DFT results

Formula, Space group, Case, Method, Remark, ΔE_sub [eV]
rocksalt hafnium carbide, "Fm-3m, #225", "substitutional Re impurity at the Hf site, 1 out of 16", MACE-MPA-0 (machine-learned potential), -, 2.9
MgAuCuO4, "Imma, #74", "substitutional Ca impurity at the Mg site, 1 out of 4", PBEsol, doubtful: it relaxed to a cell whose proportions differ from the given one's by over 8%, -0.9
LaPd4Se2, P42/mnm, "Cl substituting for Se, 1 in 8", TM, doubtful: it includes the strain energy of another functional's geometry, 1.1
anatase titanium dioxide, -, "substitutional P impurity at the O site, 1 out of 20", r2SCAN, -, 7.4
Cu2Al2STe3, C2, "Sb substituting for S, 1 in 4", LDA, doubtful: it includes the strain energy of another functional's geometry, 2.3
NaRhSe2, "R-3m, #166", "substitutional Cr impurity at the Rh site, 1 out of 7", HSE06, doubtful: it includes the strain energy of another functional's geometry, -0.7
BaCuBi, "P-6m2, #187", "substitutional Cd impurity at the Cu site, 1 out of 8", mBEEF, doubtful: it includes the strain energy of another functional's geometry, 0.2
MgCdSn2As4, "I-4, #82", "substitutional Zn impurity at the Cd site, 1 out of 8", HSE06, -, -0.2
Sc5Si3, P63/mcm, "Y substituting for Sc (15-fold site), 1 in 30", optB88-vdW, doubtful: it includes the strain energy of another functional's geometry, 0.1
Sc2TiNbGe2, "P-4m2, #115", "substitutional Y impurity at the Sc site, 1 out of 8", r2SCAN, -, 0.2
MgBeSi2P4, "I-4, #82", "substitutional Cd impurity at the Mg site, 1 out of 4", r2SCAN, -, 0.9
ZrTi3Au4, P4mm, "Hf substituting for Zr, 1 in 4", PBEsol, -, 0.0
Ta5S8, -, "substitutional W impurity at the Ta site (site 1 of 3) in a sheet, 1 out of 10", SevenNet-0 (machine-learned potential), -, 1.1
CdInAsS, "R3m, #160", "substitutional Cu impurity at the Cd site, 1 out of 7", LDA, doubtful: it includes the strain energy of another functional's geometry, 1.1
Mg2Pd3Sn3, "P6_3/mcm, #193", "substitutional Li impurity at the Mg site, 1 out of 8", PET-MAD-S 1.6 (machine-learned potential), -, -0.2
Ba2Al3, "P-1, #2", "substitutional Hg impurity at the Al site (site 1 of 2), 1 out of 18", HSE06, -, -0.4
Ta5Mo, C2/m, "Sc substituting for Ta (site 3 of 3), 1 in 20", r²SCAN+D3(BJ)-ATM, -, 0.8
Ca2Ir3PtSi4, "C222, #21", "substitutional Fe impurity at the Ir site (4-fold site), 1 out of 9", r2SCAN, -, 1.7
In3AsSb2, "P-4m2, #115", "substitutional Si impurity at the In site (site 3 of 4), 1 out of 12", vdW-DF-cx, doubtful: it includes the strain energy of another functional's geometry, 1.0
A15 Mo3Sn, -, "substitutional Bi impurity at the Sn site, 1 out of 8", HSE06, -, 1.7
B20 PdAl, -, "substitutional Zn impurity at the Pd site, 1 out of 16", r²SCAN-L, doubtful: it includes the strain energy of another functional's geometry, 1.2
BaBiO3 (barium bismuthate), "R3, #146", "substitutional Se impurity at the Bi site (site 2 of 2), 1 out of 8", HSE06, doubtful: two programs disagree under PBEsol, 0.4
MgSc2SnO6, "R3, #146", "substitutional Cu impurity at the Mg site, 1 out of 4", r²SCAN+D3(BJ), -, 5.5
NbO (niobium monoxide), "Pm-3m, #221", "substitutional S impurity at the O site, 1 out of 12", SevenNet-l3i5 (machine-learned potential), -, 3.4